DFT results

N2 adsorbed on Rh(111) precovered with 4.0 NH per nm² (1.01 nm² cell) was studied in optB88-vdW//rev-vdW-DF2 (remark: the same calculation in rev-vdW-DF2 missed its lab check on clean surfaces), where its adsorption energy (negative if bound) equals -0.56 eV and its change in adsorption energy from the clean surface (positive if weaker) equals 0.07 eV. Within HSE06-D3(BJ)//r²SCAN+rVV10, the reaction SiH3* → SiH* + H2(g) (elimination from an adsorbed fragment; the group's H leaves with one of its own H atoms) at two bonded surface atoms (Ge-SiH3 and Ge-H) on Si(110) with H termination away from the reaction site (surface supercell of 1.25 nm²) (remark: not checked against measurements) is found to have an activation barrier of 2.15 eV and a reverse barrier (from the adsorbed products) of 0.19 eV. Slip by 1/6[11-2] on the (111) plane in Al in Fm-3m was studied in RPBE on r²SCAN geometries (remark: not checked against measurements), where its unstable stacking fault energy (relaxed only along the normal) equals 155 mJ/m² and its fault energy after the whole slip (relaxed only along the normal) equals 118 mJ/m². Within r²SCAN, the point defect Zr_Si in β-Si3N4 (most stable configuration of each charge state) (remark: not checked against measurements) is found to have a relaxation volume (charge 0) of 12.8 Å³, a slope of the formation energy with tensile biaxial strain in the (001) plane (charge 0) of -262 meV/%, a slope of the formation energy with tensile strain under uniaxial stress along [100] (charge 0, minimum over orientations) of -128 meV/% and a slope of the formation energy with tensile strain under uniaxial stress along [100] (charge 0, maximum over orientations) of -48 meV/%. Within r²SCAN+rVV10, MeCHO adsorbed on 4H-SiC(0001), with one OH on each top Si atom (intact molecule, surface coverage 1.02 nm^-2) (remark: an idealized termination) is found to have a net Bader charge on the adsorbate of 0.02 e and a vacuum level shift on adsorption of -0.41 eV. The reaction [C2H3O2]* + HfCp2Cl2 → Cl* + [C2H3O2]Hf(C5H5)2Cl* (HfCp2Cl2 = dichlorobis(cyclopentadienyl)hafnium) at a full inhibitor layer of acetic acid (bound by AcOH → C2H3O2* + ½ H2; 7.4 per nm²) on bare W(110) (1.48 nm² cell, gas at 10 Pa) was studied in transition-state theory on rev-vdW-DF2//r²SCAN+rVV10 (remark: not checked against measurements; from a constrained structure, not a true saddle; the final products' energy is unknown; with estimated vibrations), where its log10 of the net rate per site in s⁻¹, ignoring competing reactions (150 °C) equals -63.1, its log10 of the net rate per site in s⁻¹, ignoring competing reactions (250 °C) equals -51.4 and its log10 of the net rate per site in s⁻¹, ignoring competing reactions (350 °C) equals -43.5. An Al atom (in AlCl2; bonded to 2 Cl, and to 2 O of the surface) of the adsorbed product of the step O-H* + AlCl3 → O-AlCl2* + HCl on hydroxyl-terminated wurtzite ZnO(0001) with bridging OH at a surface density of 5.6 nm⁻² (surface coverage 0.92 nm⁻²) was studied in PBEsol ΔSCF on r²SCAN+rVV10 geometries (remark: not checked against measurements; the slab has an unscreened polarization field; the product may have lower forms), where its core-level Al 2p3/2 binding-energy shift (relative to Al bonded to 3 Cl in gaseous AlCl3) equals -5.14 eV. The (501) surface of TiN in Fm-3m (unreconstructed, vicinal to (100)) was studied in PBEsol (remark: not checked against measurements), where its surface energy equals 1.85 J/m2. The point defect Se_Si in Si (+2 charge state, excluding phonon scattering by free carriers) was studied in HSE06 (partly with r²SCAN force constants) + T-matrix and Boltzmann transport (remark: the same calculation in r2SCAN missed its lab check on dopants that give free carriers; from a small supercell, whose images affect the defect strongly), where its lattice thermal conductivity at 300 K (1e17 defects/cm³) equals 174 W/(m K), its lattice thermal conductivity at 300 K (1e18 defects/cm³) equals 171 W/(m K), its lattice thermal conductivity at 300 K (1e19 defects/cm³) equals 151 W/(m K), its lattice thermal conductivity at 300 K (1e20 defects/cm³) equals 93.9 W/(m K) and its lattice thermal conductivity at 300 K (1e21 defects/cm³) equals 37.9 W/(m K). an O vacancy with added H near the interface of amorphous SiO2 on amorphous InGaZnO4 (0.7 Å into the amorphous InGaZnO4 from interface 2) was studied in HISS (remark: one site in one model; a lower structure may be missing; the passivant doesn't stay bonded at the defect; includes a wider rearrangement of the stack; its depth differs with its charge; not checked against measurements), where its passivation reaction energy (negative if exothermic) exchanging atoms with H2 molecules (Fermi level at mid-gap of amorphous InGaZnO4) equals -1.94 eV. Within scalar-relativistic Hartree-Fock, a neutral C atom interacting with a neutral Ca atom in vacuum (lowest-energy state found, separate α and β spatial orbitals) (remark: unlike r2SCAN's) is found to have a net number of unpaired spins (0.15 Å apart) of 2, a net number of unpaired spins (1.6 Å apart) of 4 and a net number of unpaired spins (1.8 Å apart) of 4. H interstitial in amorphous In-Ga-Zn-O (In:Ga:Zn = 2:1:2) (electron chemical potential at the CBM, ½H2 as the reservoir) was studied in r²SCAN (remark: a learned potential made the glass; not checked against measurements; some of its traps are shallow in r2SCAN, and may ionise in a larger cell), where its standard deviation over sites of the formation energy (charge -1) equals 0.35 eV. Within r²SCAN, a Zn atom (bonded to 3 O and 1 H; to 4 O without the defect; 1.77 Å from the defect) at an O vacancy holding one H (charge +1; as H on metal; the missing O was bonded to 2 Ga and 1 Zn; nearest metals Ga at 1.9 Å, Zn at 1.9 Å, Ga at 2.4 Å, Ga at 3.7 Å and Zn at 3.9 Å) in amorphous In-Ga-Zn oxide (In:Ga:Zn = 1:3:2) (remark: such values missed their lab check; a learned potential made the glass) is found to have a quadrupole coupling C_Q of ⁶⁷Zn of 12.5 MHz and a field-gradient asymmetry η of 0.80. Within ωB97M-V/C-PCM//B3LYP-D4, the cleavage of the Ge–Si bond by aqueous HF2⁻ in the GeH(OH)2-SiH3 cluster model of SiGe (1 M etchant, +3 explicit H2O, direct reaction, no adduct formed) (remark: this method missed its lab check; ωB97M-V's barriers for Ge and SiGe are far above those from measured etch rates) is found to have a Gibbs energy barrier at 25 °C (largest rise from the reactants or any minimum reached first) of 138.9 kJ/mol and a log10 of the Eyring rate per bond in s⁻¹ (25 °C, 1 mol/L of etchant) of -11.5. Within DD-RSH-CAM, the point defect Ta_i in ordered Ge0.25Si0.75 in P-4m2 (chemically ordered alloy) (remark: a lower state may be missing; a charge may not be stable; this method missed its lab check) is found to have a highest stable charge of 2 e. Within PBEsol + spin-orbit coupling + Landauer transport, the Σ3 (33-2)/(-1 -1 14)[1-10] asymmetric tilt grain boundary in bcc Ta (remark: the same calculation in r2SCAN missed its lab check) is found to have a specific resistance of 0.518 fΩ m², a mean electron reflection probability (incident from the (33-2) grain) of 47.2 %, a mean electron reflection probability (incident from the (-1 -1 14) grain) of 48.8 % and a Landauer conductance per area of 0.9262 ×10¹⁵ S/m².